DFT results

ZrTiS4 [P2/m], ε_biax = -3% in the (100) plane
functional: optB88-vdW
ΔE vs. the undeformed cell: 21.12 meV atom⁻¹
⟨σ∥⟩ (tension positive): -5.553 GPa

AuCu [Pm-3m], ε_biax = +2.4% in the (001) plane
functional: PBEsol
remark: doubtful: the k-mesh, or the interpolation on it, may be too coarse
ΔE vs. the undeformed cell: -1.078 meV atom⁻¹

minium (Pb3O4), uniaxial strain ε = -3.6% along [110]
functional: PET-OMat-S (machine-learned potential)
ΔE vs. the undeformed cell: 4.668 meV atom⁻¹
σ_uniaxial (tensile > 0): -2.111 GPa

In3Al2As2Sb3 [Cm], ε_biax = -2% in the (001) plane
functional: PBEsol
ΔE vs. the undeformed cell: 6.577 meV atom⁻¹
⟨σ∥⟩ (tension positive): -1.800 GPa

BaLa2MgS5 [I4/mcm], uniaxial strain ε = -2% along [110]
functional: PET-OMAD-S (machine-learned potential)
ΔE vs. the undeformed cell: 1.902 meV atom⁻¹
σ_uniaxial (tensile > 0): -1.280 GPa

PbSnTeSe [Pmm2], uniaxial strain ε = -0.5% along [100]
functional: r2SCAN
ΔE vs. the undeformed cell: 0.093 meV atom⁻¹
σ_uniaxial (tensile > 0): -0.223 GPa

MgScAl6 [P4/mmm], +1% biaxial strain in (001), no Poisson relaxation
functional: PET-OMAD-S (machine-learned potential)
ΔE vs. the undeformed cell: 1.651 meV atom⁻¹
⟨σ∥⟩ (tension positive): 1.525 GPa

Mg2Ga2S5 [P-3m1], ε_biax = +1% in the (0001) plane
functional: r²SCAN+D3(BJ)
ΔE vs. the undeformed cell: 1.811 meV atom⁻¹
⟨σ∥⟩ (tension positive): 1.551 GPa

Ca2Ti2SnO8 [C2/m], +3% uniaxial strain along [001], other dimensions held
functional: PBEsol
remark: doubtful: two programs disagree under PBEsol
ΔE vs. the undeformed cell: 8.753 meV atom⁻¹

NaBaLaBr6 [P3], ε_biax = +1% in the (0001) plane
functional: PET-MAD-S 1.6 (machine-learned potential)
ΔE vs. the undeformed cell: 0.814 meV atom⁻¹
⟨σ∥⟩ (tension positive): 0.415 GPa

PdCu2Te6 [P-31m], ε_biax = +1.5% in the (0001) plane
functional: MACE-MPA-0 (machine-learned potential)
ΔE vs. the undeformed cell: 2.947 meV atom⁻¹
⟨σ∥⟩ (tension positive): 1.280 GPa

LiCu2AgZrSe4 [P-42m], shear strain of +4.5% between the [001] and [100] directions
functional: PBEsol
ΔE vs. the undeformed cell: 2.016 meV atom⁻¹
shear stress τ: 0.640 GPa

LaCuPb [P63mc], +1.5% biaxial strain in the (10-10) plane, other dimensions held
functional: PET-OMAD-S (machine-learned potential)
ΔE vs. the undeformed cell: 4.502 meV atom⁻¹
⟨σ∥⟩ (tension positive): 1.904 GPa

Co5Cu [P2/m], ε_biax = -3% in the (010) plane
functional: PBEsol
remark: doubtful
ΔE vs. the undeformed cell: 26.03 meV atom⁻¹

Pd20AgAu3 [I4/mmm], +2.4% uniaxial strain along [110]
functional: EAM (force field)
ΔE vs. the undeformed cell: 1.930 meV atom⁻¹
σ_uniaxial (tensile > 0): 1.721 GPa

Sn2Ge3Se2Te3 [Imm2], uniaxial strain ε = +3% along [001]
functional: PBEsol
ΔE vs. the undeformed cell: 2.804 meV atom⁻¹
σ_uniaxial (tensile > 0): 1.097 GPa

CuBSSe [Cc], +1.6% biaxial strain in (100), no Poisson relaxation
functional: PET-OMAD-S (machine-learned potential)
ΔE vs. the undeformed cell: 6.105 meV atom⁻¹
⟨σ∥⟩ (tension positive): 3.939 GPa

tetragonal AgGaS2, ε_biax = +3.6% in the (100) plane
functional: PET-MAD-S 1.6+D3(BJ) (machine-learned potential)
ΔE vs. the undeformed cell: 9.082 meV atom⁻¹
⟨σ∥⟩ (tension positive): 1.875 GPa

α-B [R-3m], +2.4% biaxial strain in the (11-20) plane, other dimensions held
functional: PET-OMAD-S (machine-learned potential)
ΔE vs. the undeformed cell: 13.25 meV atom⁻¹
⟨σ∥⟩ (tension positive): 11.68 GPa

Na3AuTe2 [I4132], uniaxial strain ε = +2.4% along [111]
functional: r2SCAN
ΔE vs. the undeformed cell: 1.024 meV atom⁻¹
σ_uniaxial (tensile > 0): 0.569 GPa

MnCo2InN [P4/mmm], +0.8% uniaxial strain along [001]
functional: PBEsol
ΔE vs. the undeformed cell: 0.194 meV atom⁻¹
σ_uniaxial (tensile > 0): 1.322 GPa

InTe-I, ε_biax = -1.6% in the (100) plane
functional: r²SCANh
ΔE vs. the undeformed cell: 2.831 meV atom⁻¹
⟨σ∥⟩ (tension positive): -0.861 GPa

RhCo6Pt [P4/mmm], -4.5% biaxial strain in the (100) plane, other dimensions held
functional: PBEsol
remark: doubtful
ΔE vs. the undeformed cell: 84.80 meV atom⁻¹

SiO2 [Cc], ε_biax = -0.75% in the (001) plane
functional: r2SCAN
ΔE vs. the undeformed cell: 0.598 meV atom⁻¹
⟨σ∥⟩ (tension positive): -0.487 GPa

CdSnO2 [Pmn21], uniaxial strain ε = +0.75% along [010]
functional: r²SCAN+rVV10
ΔE vs. the undeformed cell: 0.010 meV atom⁻¹
σ_uniaxial (tensile > 0): 0.301 GPa

face-centered cubic Rh, uniaxial strain ε = -1.2% along [111]
functional: MEAM (force field)
ΔE vs. the undeformed cell: 2.951 meV atom⁻¹
σ_uniaxial (tensile > 0): -5.768 GPa

ZrS3 [Cmcm], +1.5% uniaxial strain along [001]
functional: SevenNet-l3i5+D3(BJ) (machine-learned potential)
ΔE vs. the undeformed cell: 1.209 meV atom⁻¹
σ_uniaxial (tensile > 0): 1.249 GPa

K2NiF4-type Sr2MoO4, shear strain of +2.4% between the [110] and [001] directions
functional: MACE-MPA-0 (machine-learned potential)
ΔE vs. the undeformed cell: 1.225 meV atom⁻¹
shear stress τ: 1.108 GPa

C8H6S2 [P21/c], uniaxial strain ε = +0.75% along [001]
functional: PET-OMat-S+D3(BJ) (machine-learned potential)
ΔE vs. the undeformed cell: 0.017 meV atom⁻¹
σ_uniaxial (tensile > 0): 0.053 GPa

Ag3Sn [P63/mmc], +0.8% biaxial strain in the (10-10) plane
functional: r2SCAN
ΔE vs. the undeformed cell: 0.709 meV atom⁻¹
⟨σ∥⟩ (tension positive): 0.760 GPa

BaSr2Ti3O9 [P-3m1], ε_biax = +1.6% in the (0001) plane
functional: rigid-ion Morse (force field)
ΔE vs. the undeformed cell: 7.252 meV atom⁻¹
⟨σ∥⟩ (tension positive): 5.685 GPa

Co7Pt [Fm-3m], ε_biax = +2% in the (001) plane
functional: EAM (force field)
ΔE vs. the undeformed cell: 3.091 meV atom⁻¹
⟨σ∥⟩ (tension positive): 1.983 GPa